Calculated properties

- cubic AlAs(110), 16.2 Å thick film: PET-OMat-S (machine-learned potential) E_surf 0.71 J/m^2